Crystal  Case  Method  Remark  Result
amorphous In-Zn-O with In:Zn = 1:3  Zn atom (bonded to 4 O; 3.27 Å from the defect) at interstitial H (charge +1; as a hydroxyl; nearest metals Zn at 2.3 Å, Zn at 2.4 Å, In at 2.6 Å, In at 2.8 Å and In at 2.9 Å)  HSE06 on r²SCAN geometries  such values missed their lab check; a learned potential made the glass  ⁶⁷Zn quadrupole coupling constant (C_Q) 13.5 MHz
amorphous In-Zn oxide (In:Zn = 2:1)  Zn atom (bonded to 4 O; 3.54 Å from the defect) at an O vacancy (charge 0; the missing O was bonded to 1 In and 2 Zn; nearest metals Zn at 1.7 Å, In at 1.8 Å, Zn at 2.4 Å, In at 3.5 Å and In at 3.5 Å)  LAK on r²SCAN geometries  such values missed their lab check; a learned potential made the glass; includes a lasting rearrangement of the glass  ⁶⁷Zn quadrupole coupling constant (C_Q) 17.1 MHz
amorphous In-Zn oxide (In:Zn = 1:1)  Zn atom (bonded to 4 O; 3.32 Å from the defect) at an O vacancy holding one H (charge +1; as H on metal; the missing O was bonded to 3 In and 1 Zn; nearest metals Zn at 1.8 Å, In at 2.2 Å, In at 2.3 Å, In at 2.8 Å and In at 2.9 Å)  HSE06 on r²SCAN geometries  such values missed their lab check; a learned potential made the glass; the sign means little, as η is near 1  ⁶⁷Zn quadrupole coupling constant (C_Q) -17.9 MHz
amorphous Ga-Zn-O with Ga:Zn = 1:2  Zn atom (bonded to 3 O; to 4 O without the defect; 2.40 Å from the defect) at an O vacancy with one H 3.8 Å away (charge -1; as H on metal; the missing O was bonded to 2 Ga and 1 Zn; the metals nearest to the vacant site are Zn at 1.7 Å, Ga at 1.8 Å, Zn at 2.1 Å, Zn at 2.4 Å and Zn at 2.8 Å)  r2SCAN  such values missed their lab check; a learned potential made the glass; metals trap two of the electrons, and in HSE06 such forms are almost never as stable as charge +1  ⁶⁷Zn quadrupole coupling constant (C_Q) 46.5 MHz; electric-field-gradient (EFG) asymmetry η 0.60
amorphous Ga-Zn-O with Ga:Zn = 2:1  Zn atom (bonded to 5 O at 1.94 to 2.50 Å), defect-free, quenched sample 5  HSE06 on r²SCAN geometries  such values missed their lab check; a learned potential made the glass  ⁶⁷Zn quadrupole coupling constant (C_Q) 25.5 MHz
amorphous Ga-Zn-O with Ga:Zn = 1:5  Zn atom (bonded to 4 O; 3.77 Å from the defect) at an O vacancy holding two H (charge +2; as one H on metal and a hydroxyl; the missing O was bonded to 4 Zn; nearest metals Zn at 1.9 Å, Zn at 1.9 Å, Zn at 2.3 Å, Zn at 2.9 Å and Zn at 3.1 Å)  HSE06 on r²SCAN geometries  such values missed their lab check; a learned potential made the glass; the sign means little, as η is near 1  ⁶⁷Zn quadrupole coupling constant (C_Q) 18.6 MHz
amorphous-phase InGaZnO4  Zn atom (bonded to 4 O; 2.73 Å from the defect) at an O vacancy holding one H (charge -1; as H on metal; the missing O was bonded to 3 In and 1 Zn; nearest metals In at 1.7 Å, Zn at 1.7 Å, In at 2.1 Å, In at 2.5 Å and Ga at 3.6 Å)  HSE06 on r²SCAN geometries  such values missed their lab check; a learned potential made the glass; it may ionize in a larger cell; metals trap two of the electrons, and in HSE06 such forms are almost never as stable as charge +1  ⁶⁷Zn quadrupole coupling constant (C_Q) 18.7 MHz
amorphous Ga-Zn oxide (Ga:Zn = 1:1)  Zn atom (bonded to 5 O at 1.95 to 2.30 Å), defect-free, quenched sample 4  r2SCAN  such values missed their lab check; a learned potential made the glass  ⁶⁷Zn quadrupole coupling constant (C_Q) 31.7 MHz; electric-field-gradient (EFG) asymmetry η 0.78